{"compound": "FrCs2Ag3Sb2", "space_group": "R-3m", "method": "PET-MAD-S 1.6 (machine-learned potential)", "softest optical mode frequency at q = 0 (negative if unstable) [1/cm]": 25.58}
{"compound": "Ti6AlSn", "space_group": "Pmm2", "method": "PET-OMAD-S (machine-learned potential)", "softest optical mode frequency at q = 0 (negative if unstable) [1/cm]": 98.27}
{"compound": "Zn4CaBaAs4", "space_group": "#65", "method": "SevenNet-0 (machine-learned potential)", "softest optical mode frequency at q = 0 (negative if unstable) [1/cm]": -52.96}
{"compound": "HfCa2S4", "space_group": "#55", "method": "PET-OMAD-S (machine-learned potential)", "softest optical mode frequency at q = 0 (negative if unstable) [1/cm]": 34.94}